DFT results

1. amorphous SiO2 surface bearing 4.1 OH groups per nm², reaction O-[C3H9Si]* + WF6 → O-WF5* + [C3H9Si]F at a full inhibitor layer of (dimethylamino)trimethylsilane (bound by SiMe3(NMe2) + H* → SiC3H9* + C2H7N; 2.8 per nm²), in-plane cell area 1.45 nm², pressure of the gas 10 Pa: transition-state theory on optB88-vdW//r2SCAN+rVV10 (remark: not checked against measurements; one patch of a glass that a learned potential made; the slab has a lower form; with estimated vibrations) log10 of the site-normalized net reaction rate in s⁻¹ at 250 °C, with competing channels neglected -12.9, log10 of the site-normalized net reaction rate in s⁻¹ at 400 °C, with competing channels neglected -10.3, log10 of the site-normalized net reaction rate in s⁻¹ at 550 °C, with competing channels neglected -8.6
2. amorphous Si3N4 with 4.3 NH2 and 4.3 NH per nm², reaction N-H* + Hf(NMe2)4 → N-Hf(NMe2)3* + HNMe2 (Hf(NMe2)4 = tetrakis(dimethylamido)hafnium) at a full inhibitor layer of 1,2,4-triazole (bound by triazole + NH2* → C2H2N3* + NH3; 3.4 per nm²), 1.16 nm² cell, gas at 10 Pa: transition-state theory on HSE06-D3(BJ)//r2SCAN+rVV10 (remark: not checked against measurements; its edge-sharing tetrahedra may be unusually reactive; no saddle was found; one patch of a glass that a learned potential made; the products lie above the transition state; the slab has a lower form; with estimated vibrations) log10 of the site-normalized net reaction rate in s⁻¹ at 150 °C, with competing channels neglected -10.6, log10 of the site-normalized net reaction rate in s⁻¹ at 250 °C, with competing channels neglected -9.8, log10 of the site-normalized net reaction rate in s⁻¹ at 350 °C, with competing channels neglected -9.2
3. clean Co(0001), reaction Hf(NMe2)4 → C8H23HfN4* + H* (by C-H scission; Hf(NMe2)4 = tetrakis(dimethylamido)hafnium) at a full inhibitor layer of acetic acid (bound by AcOH → C2H3O2* + ½ H2; 6.8 per nm²), less one molecule per cell,, in-plane cell area 1.47 nm², pressure of the gas 10 Pa: transition-state theory on rev-vdW-DF2//r2SCAN+rVV10 (remark: not checked against measurements; a product has no bond to the surface, and might desorb; an unconfirmed saddle; assumes that the H is carried off; with estimated vibrations) log10 of the site-normalized net reaction rate in s⁻¹ at 150 °C, with competing channels neglected -16.6, log10 of the site-normalized net reaction rate in s⁻¹ at 250 °C, with competing channels neglected -14.4, log10 of the site-normalized net reaction rate in s⁻¹ at 350 °C, with competing channels neglected -13.0
4. amorphous HfO2 surface bearing 6.7 OH groups per nm², reaction O-[C4H12NSi]* + Hf(NEtMe)4 → O-Hf(NEtMe)3* + [C4H12NSi]NEtMe (Hf(NEtMe)4 = tetrakis(ethylmethylamido)hafnium) at a full inhibitor layer of bis(dimethylamino)dimethylsilane (bound by SiMe2(NMe2)2 + H* → SiC4H12N* + C2H7N; 1.7 per nm²), in-plane cell area 1.19 nm², pressure of the gas 10 Pa: transition-state theory on optB88-vdW//r2SCAN+rVV10 (remark: not checked against measurements; a higher saddle may lie on the way; from a constrained structure, not a true saddle; one patch of a glass that a learned potential made; other bonds change too; the true top may be higher; with estimated vibrations) log10 of the site-normalized net reaction rate in s⁻¹ at 150 °C, with competing channels neglected -13.4, log10 of the site-normalized net reaction rate in s⁻¹ at 250 °C, with competing channels neglected -11.9, log10 of the site-normalized net reaction rate in s⁻¹ at 350 °C, with competing channels neglected -10.9
5. amorphous Al2O3 surface bearing 7.2 OH groups per nm², reaction [C2H3O2]* + AlMe2(OiPr) → Me* + [C2H3O2]AlMe(OiPr)* (AlMe2(OiPr) = isopropoxodimethylaluminium) at a full inhibitor layer of acetic acid (bound by AcOH + OH* → C2H3O2* + H2O; 5.4 per nm²), in-plane cell area 1.11 nm², pressure of the gas 10 Pa: transition-state theory on rev-vdW-DF2//r2SCAN+rVV10 (remark: not checked against measurements; one patch of a glass that a learned potential made; the product can fall back, so it assumes a further step that takes 1 s; the reference layer relaxed to a lower form; the slab has a lower form; with estimated vibrations) log10 of the site-normalized net reaction rate in s⁻¹ at 150 °C, with competing channels neglected -25.1, log10 of the site-normalized net reaction rate in s⁻¹ at 250 °C, with competing channels neglected -23.9, log10 of the site-normalized net reaction rate in s⁻¹ at 350 °C, with competing channels neglected -23.1
6. clean Ru(0001), reaction [C4H7O]* + Ru(EtCp)(dmpd) → dmpd* + [C4H7O]Ru(EtCp)* (Ru(EtCp)(dmpd) = (2,4-dimethylpentadienyl)(ethylcyclopentadienyl)ruthenium) at a full inhibitor layer of butanal (bound by butanal → C4H7O* + ½ H2; 3.8 per nm²), in-plane cell area 1.57 nm², pressure of the gas 10 Pa: transition-state theory on optB88-vdW//r2SCAN+rVV10 (remark: not checked against measurements; from a constrained structure, not a true saddle; the final products' energy is unknown; with estimated vibrations) log10 of the site-normalized net reaction rate in s⁻¹ at 150 °C, with competing channels neglected -53.9, log10 of the site-normalized net reaction rate in s⁻¹ at 250 °C, with competing channels neglected -43.8, log10 of the site-normalized net reaction rate in s⁻¹ at 350 °C, with competing channels neglected -36.9
7. clean Cu(111), reaction HfCl4 → HfCl3* + Cl* at a full inhibitor layer of pyrrole (bound by pyrrole → C4H4N* + ½ H2; 4.0 per nm²), in-plane cell area 1.48 nm², pressure of the gas 10 Pa: transition-state theory on r2SCAN+rVV10 (remark: not checked against measurements; an unconfirmed saddle; the inhibitors move aside, over an unknown barrier; the product can fall back, so it assumes a further step that takes 1 s; with estimated vibrations) log10 of the site-normalized net reaction rate in s⁻¹ at 150 °C, with competing channels neglected -0.3, log10 of the site-normalized net reaction rate in s⁻¹ at 250 °C, with competing channels neglected -1.8, log10 of the site-normalized net reaction rate in s⁻¹ at 350 °C, with competing channels neglected -3.4
8. clean TiN(100), reaction SiH3(nBu) → SiH2(nBu)* + H* (SiH3(nBu) = butylsilane), in-plane cell area 1.16 nm², pressure of the gas 10 Pa: transition-state theory on r2SCAN+rVV10 (remark: this method missed its lab check on sticking probabilities; assumes that the H is carried off) log10 of the site-normalized net reaction rate in s⁻¹ at 150 °C, with competing channels neglected 1.6, log10 of the site-normalized net reaction rate in s⁻¹ at 250 °C, with competing channels neglected 1.2, log10 of the site-normalized net reaction rate in s⁻¹ at 350 °C, with competing channels neglected 0.9, log10 of the site-normalized net reaction rate in s⁻¹ at 450 °C, with competing channels neglected 0.7
9. clean W(110), reaction MoOCl4 → MoOCl3* + Cl* at a full inhibitor layer of butanal (bound by butanal → C4H7O* + ½ H2; 4.0 per nm²), less one molecule per cell,, in-plane cell area 1.48 nm², pressure of the gas 10 Pa: transition-state theory on rev-vdW-DF2//r2SCAN+rVV10 (remark: not checked against measurements; from a constrained structure, not a true saddle; the inhibitors move aside, over an unknown barrier; the product can fall back, so it assumes a further step that takes 1 s; with estimated vibrations) log10 of the site-normalized net reaction rate in s⁻¹ at 250 °C, with competing channels neglected 1.4, log10 of the site-normalized net reaction rate in s⁻¹ at 400 °C, with competing channels neglected 1.1, log10 of the site-normalized net reaction rate in s⁻¹ at 550 °C, with competing channels neglected 0.9
10. hydroxylated monoclinic ZrO2(-111), with 4.5 bridging OH per nm², reaction O-H* + Ru(tmm)(CO)3 → O-Ru(CO)3(tmm·H)* (Ru(tmm)(CO)3 = tricarbonyl(trimethylenemethane)ruthenium) at a full inhibitor layer of 3-hexyne (bound by hexyne + H* → C6H11*; 3.0 per nm²), less one molecule per cell,, 1.33 nm² cell, gas at 10 Pa: transition-state theory on r2SCAN+rVV10 (remark: not checked against measurements; the product can fall back, so it assumes a further step that takes 1 s; the reference layer relaxed to a lower form; with estimated vibrations) log10 of the site-normalized net reaction rate in s⁻¹ at 150 °C, with competing channels neglected -11.2, log10 of the site-normalized net reaction rate in s⁻¹ at 250 °C, with competing channels neglected -10.1, log10 of the site-normalized net reaction rate in s⁻¹ at 350 °C, with competing channels neglected -10.6
11. bare NiSi(010) surface, indexed in Pnma with b as the shortest axis, reaction aniline → C6H6N* + H* (by C-H scission), in-plane cell area 1.13 nm², pressure of the gas 10 Pa: transition-state theory on optB88-vdW//r2SCAN+rVV10 (remark: r2SCAN+rVV10 missed its lab check on sticking probabilities; assumes that the H is carried off; the slab has a lower form; with estimated vibrations) log10 of the site-normalized net reaction rate in s⁻¹ at 150 °C, with competing channels neglected 1.1, log10 of the site-normalized net reaction rate in s⁻¹ at 250 °C, with competing channels neglected 3.3, log10 of the site-normalized net reaction rate in s⁻¹ at 350 °C, with competing channels neglected 3.5, log10 of the site-normalized net reaction rate in s⁻¹ at 450 °C, with competing channels neglected 2.7
12. a-MoO3 with 4.1 OH/nm² (Mo native oxide model), reaction [C2H3O2]* + HfCl4 → Cl* + [C2H3O2]HfCl3* at a full inhibitor layer of acetic acid (bound by AcOH + OH* → C2H3O2* + H2O; 4.1 per nm²), less one molecule per cell,, in-plane cell area 1.46 nm², pressure of the gas 10 Pa: transition-state theory on HSE06-D3(BJ)//r2SCAN+rVV10 (remark: not checked against measurements; a structure isn't fully relaxed; one patch of a glass that a learned potential made; other bonds change too; the product can fall back, so it assumes a further step that takes 1 s; the reference layer relaxed to a lower form; with estimated vibrations) log10 of the site-normalized net reaction rate in s⁻¹ at 150 °C, with competing channels neglected 1.3, log10 of the site-normalized net reaction rate in s⁻¹ at 250 °C, with competing channels neglected -1.6, log10 of the site-normalized net reaction rate in s⁻¹ at 350 °C, with competing channels neglected -3.6